At the DFT-r2SCAN level, a freestanding 1.6 nm thick membrane with (110) surface orientation, made of tetragonal Ta2Si (ditantalum silicide) (I4/mcm, no. 140) (15 atomic layers, Ta termination top and bottom, bulk-truncated d_12(Ta–Si) = 0.75 Å, 300 K, I ∥ [1-1-1], site-projected within atomic spheres) shows a ballistic conductance projected onto layer 7 from the top (Ta), normalised to the total of 7.0 %, a ballistic conductance projected onto layer 8 from the top (Ta), normalised to the total of 13.3 %, a ballistic conductance projected onto layer 9 from the top (Ta), normalised to the total of 7.0 %, a ballistic conductance projected onto layer 10 from the top (Si), normalised to the total of 0.8 %, a ballistic conductance projected onto layer 11 from the top (Ta), normalised to the total of 5.9 % and a ballistic conductance projected onto layer 12 from the top (Ta), normalised to the total of 11.9 %.